formula; space group; system; theory; electron affinity [eV]
Ba₂MgBiSb (100) surface; Cmc2₁, orthorhombic; Ba₂MgBiSb-terminated, with Ba₂MgBiSb beneath, from the bulk band edges; r²SCAN+rVV10; 2.81
strontium metaphosphate (011) surface; P2₁/c, monoclinic; terminated by half a plane of O, with O, PO, half a plane of O and O beneath, from the bulk band edges; r²SCAN; 3.42
Cu₃Ti₂Ta₂O₁₂ (001) surface; C2/m, monoclinic; terminated by 2 O, with Cu₂Ti₂O₂ beneath, from the bulk band edges; HSE06; 4.34
C₁₀H₉AgF₃N₃O₃S (11̄2) surface; P1̄, triclinic; terminated by 2 F, with H (out of 4 H), H, C (out of CONH), C (out of C₄ON), CF, ON (out of CONS), half a plane of C₄H₆, CS (out of CONS), C, C₃ON (out of C₄ON), ONH (out of CONH), Ag, 3 H (out of 4 H) and 2 F beneath, from the bulk band edges; HSE06; 2.46
Zn4B6O12S; I-43m; (110) surface, ending in half a plane of B over 2 O, from the bulk band edges; HSE06; 2.78
CaBiO₃ (101̄7) surface; R3, rhombohedral; CaO-terminated, with O beneath, from the bulk band edges; HSE06; 4.36
TlScMo2O8; P-3m1; (10-10) surface, ending in O (out of MoO2) over MoO (out of MoO2) and 2 O, from the bulk band edges; HSE06; 5.04
AuAlS₂ (112̄0) surface; P6₃/mmc, hexagonal; AuAlS₂-terminated, with AuAlS₂ beneath, from the bulk band edges; r²SCAN; 4.31